Compound  Symmetry  System  Functional  Remark  Result
anatase titania  -  zinc-on-titanium substitution (ZnTi), total magnetization (μB): 1 for q = -1, 0 for q = -2  hybrid DFT (HSE06)  one charge is never the lowest (negative U)  mass-weighted displacement ΔQ between charge states -1 and -2 2.68 amu^½ Å; ΔR$_{max}$ between charge states -1 and -2 0.22 Å
AlN:Zn,Sn (12.5 and 12.5 cat%, respectively), layered hexagonal structure with the layers fixed flat  -  fully relaxed Al$_{36}$Zn$_{6}$Sn$_{6}$N$_{48}$ supercell, one special quasi-random structure  DFT (r2SCAN)  not checked against measurements  energy relative to the wurtzite-type (B4) structure 281.2 meV per formula unit
4H-carborundum  -  aluminum at an interstitial site (Al$_\text{i}$), polytype 4H, defect charge +1, defect conc. 1E20/cm3, excl. free-carrier scattering  r2SCAN + T-matrix and Boltzmann transport  this method missed its lab check on dopants that give free carriers; the defect's scattering is probably a little low  mean phonon scattering rate at 2 THz due solely to defect-induced IFC changes 0.21 ns⁻¹; mean phonon scattering rate at 3 THz due solely to defect-induced IFC changes 1.2 ns⁻¹; mean phonon scattering rate at 4 THz due solely to defect-induced IFC changes 4.4 ns⁻¹; mean phonon scattering rate at 6 THz due solely to defect-induced IFC changes 55 ns⁻¹; mean phonon scattering rate at 8 THz due solely to defect-induced IFC changes 120 ns⁻¹; mean phonon scattering rate at 12 THz due solely to defect-induced IFC changes 180 ns⁻¹
Ga vacancy near the interface of coherently strained Al$_{0.5}$Ga$_{0.5}$N on GaN(0001)  -  4.1 Å deep on the Al$_{0.5}$Ga$_{0.5}$N side of interface 1 with Ga-polar (0001) GaN, 4 N neighbours  hybrid DFT (HSE06)  one site in one model; the defect moves or rebonds away from this site; a broken-symmetry spin state; this method missed its lab check  effective correlation energy U for defect charge q = +2 -0.67 eV; effective correlation energy U for defect charge q = +1 0.30 eV
theta-aluminium oxide  -  vacancy–hafnium complex (VAl–HfAl), charge -1, spin 1/2, on the Al site with 4 O at a mean 1.77 Å and the Al site with 6 O at a mean 1.93 Å, about Cs symmetry, nucleus: Al with 4 O at 1.75 to 1.80 Å, 3.13 Å from the atom with the most spin, mean of 2 alike  hybrid DFT (HSE06)  -  ²⁷Al quadrupolar coupling constant 5.66 MHz; nuclear quadrupole coupling asymmetry η 0.44; net spin within the atom's Voronoi cell -0.001 electrons
cubic gallium(III) arsenide  -  gallium–arsenic complex (GaAs–AsGa), charge +1, spin 1/2, about Cs symmetry, nucleus: Ga with 3 Ga at 2.39 to 2.49 Å and 1 As at 2.52 Å, part of the defect and with the most spin  DD-PBE0 on HSE06 geometries  probably depends on the cell's size; sensitive to the k-mesh; the isotropic part lacks core polarization  isotropic hf interaction constant a of ⁶⁹Ga -58.7 MHz; axial hyperfine coupling constant b of ⁶⁹Ga (with A∥ = a + 2b) 67.4 MHz
wurtzite aluminium nitride  P6$_{3}$mc, #186  vacancy–gallium complex (VAl–GaAl), charge -2, spin 1/2, about Cs symmetry, nucleus: Al with 4 N at 1.86 to 1.90 Å, 1.86 Å from the atom with the most spin, mean of 2 alike  hybrid DFT (HSE06)  the isotropic part lacks core polarization  ²⁷Al principal hyperfine constant A$_{ii}$ (smallest in magnitude) -26.5 MHz; aluminum-27 A-tensor principal value ranked second by magnitude -30.0 MHz; ²⁷Al principal hyperfine constant A$_{ii}$ (largest in magnitude) -30.7 MHz
Y$_{2}$O$_{3}$(111) (bixbyite, hydroxylated, bridging OH: 3.1 nm⁻²)  -  F atom (in C2F3O2; bonded to C; one of 2 alike) of the adsorbed product of the step OH* + CF3COOH → O2CCF3* + H2O, adsorbed at a surface density of 0.52 × 10¹⁴ per cm²  r2SCAN on r2SCAN+rVV10 geometries  the product may have lower forms  Q$_{Bader}$ of F (ground state) -0.65 e; final-state Bader charge of F, including the core-hole charge 0.08 e; Bader electrons gained by the adsorbate upon core-hole creation (overestimates the charge transfer) 0.14
alpha-quartz silicon dioxide  -  zirconium–gallium complex (ZrSi–GaSi), charge 0, spin 1/2, about C1 symmetry, nucleus: Si with 4 O at 1.60 to 1.62 Å, 4.84 Å from the atom with the most spin  PBEsol on HSE06 geometries  HSE06, which gave the structure, may spread the hole too far; the isotropic part lacks core polarization  Si-29 contact hyperfine constant 1.27 MHz; ²⁹Si dipolar hyperfine coupling T (A∥ = a$_{iso}$ + 2T) -0.14 MHz
tetragonal WSi$_{2}$ (tungsten silicide)  I4/mmm, #139  beryllium at an interstitial site (Be$_\text{i}$)  PBEsol on r2SCAN geometries  not checked against measurements; may not be converged with the cell's size  heat of solution of Be from bulk beryllium 2.50 eV
one CO molecule on a suspended h-BN monolayer with an H-passivated 13-atom hole (three rings sharing one B), one H on each of its 9 rim atoms  -  physisorbed  r2SCAN+rVV10  -  COM–sheet midplane separation 0.90 Å; in-plane distance from the molecule's centre of mass to the defect centre 0.26 Å; angle between the line from the molecule's O to its C and the normal that points away from the sheet 81 degrees; sum of the net atomic Bader charges in the molecule 0.00 e; min. r(C_mol···H_sheet) 2.63 Å; min. r(O_mol···H_sheet) 2.64 Å
clean copper (100) surface  -  ordered monolayer of the thiol C11H22S (R-SH → RS* + ½ H2, R = undec-10-enyl), Γ = 5.26 molecules nm⁻², 2/cell  rev-vdW-DF2  without the metal adatoms that real thiolates bind  number of tail bonds in the gauche conformation 0 per cell; mean number of surface anchoring bonds 4 per molecule; mean bond length between adsorbate S and surface Cu 2.38 Å
O vacancy near the interface of Hf$_{0.5}$Zr$_{0.5}$O$_{2}$/SiO$_{2}$ on Si(001)  -  depth 0.1 Å in the amorphous Hf$_{0.5}$Zr$_{0.5}$O$_{2}$, from interface 2 (the first interface between SiO$_{2}$ and Hf$_{0.5}$Zr$_{0.5}$O$_{2}$)  HISS  one site in one model; one charge is only metastable; the glass itself may hold the carrier; the same calculation in HSE06 missed its lab check  0/-1 CTL with respect to the VBM of Si 1.52 eV
amorphous 5:1:3 indium-gallium-zinc oxide  -  In atom (bonded to 6 O; to 5 O without the defect; 3.19 Å from the defect) at an O vacancy holding one H (charge -1; as H on metal; the missing O was bonded to 2 In and 2 Zn; nearest metals In at 1.6 Å, In at 2.0 Å, Zn at 2.1 Å, Zn at 3.2 Å and Zn at 3.5 Å)  DFT (r2SCAN)  such values missed their lab check, which had only other elements; a learned potential made the glass; metals trap two of the electrons, and in HSE06 such forms are almost never as stable as charge +1  quadrupole coupling constant C_Q of ¹¹⁵In -213 MHz; asymmetry parameter of the nuclear quadrupole interaction 0.86
oxidation of the Ga–N bond in the GaN cluster model GaCl$_{2}$(H$_{2}$O)-NH$_{2}$ by Br$_{2}$ in aqueous solution  -  with 3 extra water molecules treated explicitly, 1 mol L⁻¹ etchant, oxidation via a multistep mechanism  PBE0-D3(BJ)/SMD//B3LYP-D4  this method missed its lab check; no saddle was found, so a constrained structure stands in for it; includes the metal's uptake of water; the metal may hold too few waters  Gibbs free energy of the first transition state (N-Br bond formation) relative to the separated reactants at 25 °C 86.7 kJ/mol
reaction N$_{2}$H$_{4}$* → NH$_{2}$NH* + H* on Ru(10$\bar{1}$5) precovered with 0.6 p-cymene per nm²  -  1.69 nm² cell, cymene: p-cymene  optB88-vdW//rev-vdW-DF2  the same calculation in rev-vdW-DF2 missed its lab check on clean surfaces' barriers; the search may have missed a lower arrangement of the layer; the clean surface's cell may differ in width  transition-state energy relative to that on the clean surface, both referenced to the gas phase 0.06 eV
Pd in place of one Si atom 3.2 Å below the Si-terminated Mo3Si(110) surface  -  -  rev-vdW-DF2  -  height of Pd relative to the top atomic plane of the clean surface -3.21 Å; Δr(Pd) relative to the lattice site 0.03 Å; Pd–Mo nearest-neighbour distance 2.68 Å; AIM atomic charge q_Pd -0.87 e; Δr$_{max}$ (host atoms) 0.06 Å
second reaction intermediate of Si–N bond cleavage by H2O, assisted by NH$_{3}$, in the Si(NH$_{2}$)F$_{2}$-N(SiH$_{3}$)$_{2}$ cluster model of silicon nitride in water  -  3 further explicit waters, etchant at 1 mol/L, associative path; at this point: adduct  B3LYP-D4/C-PCM  -  d(Si–N) for the bond to the leaving group 1.759 Å; new Si–O bond length 1.692 Å; bond angle between the newly attached and departing groups 118 °
gaseous [GaI3]2  -  name: gallium triiodide dimer  G0W0@ωB97X-D3(BJ)//ωB97X-D3(BJ)  not checked against measurements  binding energy of occupied level 2 counted down from the HOMO, degenerate levels counted once 9.8 eV; binding energy of occupied level 3 counted down from the HOMO, degenerate levels counted once 9.8 eV; binding energy of occupied level 4 counted down from the HOMO, degenerate levels counted once 10.0 eV; binding energy of occupied level 5 counted down from the HOMO, degenerate levels counted once 10.1 eV; binding energy of occupied level 6 counted down from the HOMO, degenerate levels counted once 10.4 eV; binding energy of occupied level 7 counted down from the HOMO, degenerate levels counted once 10.7 eV
CH3CH(CH2)CH3 adsorbed on Al-terminated Ni2Al3(10-11)  -  -  optB88-vdW//rev-vdW-DF2  the same calculation in rev-vdW-DF2 missed its lab check  ΔE$_{f}$ [CH$_{4}$(g)/H$_{2}$(g) reference] 1.47 eV
cubic boron monoarsenide  F$\bar{4}$3m, #216  chlorine-on-arsenic substitution (ClAs), in the q = +2 charge state  hybrid DFT (HSE06)  from a small supercell, whose images affect the defect strongly  nearest-neighbor Cl–B distance 2.09 Å; interatomic distance r_Cl–B (2nd nearest B) 2.11 Å; chlorine–boron separation for the 3rd to 4th closest neighbouring boron atoms 2.44 Å
a-InGaO (In:Ga = 1:5)  -  Ga atom (bonded to 4 O; 2.57 Å from the defect) at interstitial H (charge -1; as a hydroxyl; nearest metals Ga at 2.6 Å, In at 2.7 Å, Ga at 2.8 Å, Ga at 2.9 Å and Ga at 3.2 Å)  LAK on r2SCAN geometries  such values missed their lab check; a learned potential made the glass; metals trap two of the electrons, and in HSE06 such forms are almost never as stable as charge +1; includes a lasting rearrangement of the glass  ⁷¹Ga quadrupole coupling C_Q (eQV_zz/h) -12.9 MHz
amorphous 2:3:1 indium-gallium-zinc oxide  -  Ga atom (bonded to 4 O; 3.45 Å from the defect) at interstitial H (charge -1; as a hydroxyl; nearest metals Ga at 2.4 Å, Ga at 2.5 Å, In at 2.6 Å, Ga at 2.7 Å and In at 2.9 Å)  DFT (r2SCAN)  such values missed their lab check; a learned potential made the glass; it may ionize in a larger cell; metals trap two of the electrons, and in HSE06 such forms are almost never as stable as charge +1  ⁷¹Ga quadrupole coupling C_Q (eQV_zz/h) -10.2 MHz; asymmetry parameter of the nuclear quadrupole interaction 0.45
an O vacancy with added H near the interface of amorphous ZrO2 on amorphous Al2O3  -  0.1 Å into the amorphous Al2O3 from interface 1  DFT (r2SCAN)  one site in one model; the defect moves or rebonds away from this site; a lower structure may be missing; the passivant doesn't stay bonded at the defect; a nearby site is lower; a lower state of another sort isn't counted; includes a wider rearrangement of the stack; not checked against measurements  binding energy of H relative to a free H atom (positive if bound), charge state +2 before and after binding 0.60 eV